Simulation summary

| compound | space group | system | method | remark | result |
|---|---|---|---|---|---|
| lanthanum scandate (LaScO3) | P-6m2 | (11-20)-oriented surface, t_film = 14.8 Å | r²SCAN | - | CBM depth below vacuum 3.90 eV |
| Ni3Co3La3As5P | P2 | dopants on mutually distant sites | HISS | - | density of states N(E) averaged over approximately E_F ± 0.4 eV 0.329 states/eV per atom |
| (11-20)-oriented AuFeSr2O6 surface | R-3 | t_film = 5.6 Å | PBEsol | not the ground state | ionization energy 5.04 eV |
| TaZrSr2O6 | P-1 | - | PBEsol | - | density of states N(E) averaged over approximately E_F ± 0.4 eV 0.224 states/eV per atom |
| AuBaGe | P-6m2 | - | r²SCAN | - | volume per atom 28.3 Å^3/atom |
| Si2AsNO | P2_1 | - | LAK | - | hole conductivity effective mass (directional harmonic mean) 1.312 m0; 50th-percentile optical transition energy 6.474 eV |
| Ti3NbRu4 | P4/mmm | - | HSE06 | - | density of states N(E) averaged over approximately E_F ± 0.2 eV 0.275 states/eV per atom |
| Sn2Au3Sb | - | (110) surface slab, thickness t ≈ 13 Å (ordered-cell indices) | MS-B86bl | - | WF 4.31 eV |
| Au2Ga2Sn | P63/mmc | (0001) surface, 12.8 Å film | r2SCAN+SOC | - | surface energy γ 0.85 J/m² |
| (100)-oriented ZnLiKTe2 surface | C2/m | t_film = 6.0 Å | r²SCAN | - | computed band-gap energy 1.98 eV |
| InGaAl2O6 | R3m | Mg substituting for Ga, 1 in 4 | HSE06 | - | energy of substitution 0.67 eV |
| WNi2 | P6/mmm | neutral W vacancy, 36-atom cell, Ni-rich | r²SCAN | - | formation energy E_f 3.64 eV |
| rutile stannic oxide | P4_2/mnm | - | HSE06 | - | hole conductivity effective mass (directional harmonic mean) 1.396 m0 |
| YFeSi | P4/nmm | Zr substituting for Y, 1 in 8 | PBEsol | - | density of states N(E) averaged over approximately E_F ± 0.4 eV 0.928 states/eV per atom |
| Au3InSnBi | R3 | neutral H interstitial, 24-atom cell, from the pure elements | HSE06 | doubtful: it includes the strain energy of another functional's geometry | formation energy E_f 0.85 eV |
| (11-20)-oriented Ga4BAs4Sb surface | R3m | t_film = 5.9 Å | BEEF-vdW | - | CBM depth below vacuum 4.67 eV |